Computed values

Crystal, Space group, System, Method, Remark, Specific surface energy [J m⁻²]
MnO2 (manganese(IV) oxide), Fd-3m, "(001) facet, 4.0 Å film", HSE06 hybrid DFT, not the ground state, 1.10
AgCuAl, P2_1/m, "(001) facet, 8.2 Å film", EAM (force field), -, 1.41
Co4Ga3Al, P4/mmm, "(110) facet, 8.0 Å film", DFT (PBEsol), -, 1.90
NiAs-type nickel polonide, -, "(10-10) facet, 14.4 Å film", DFT (PBEsol), -, 0.69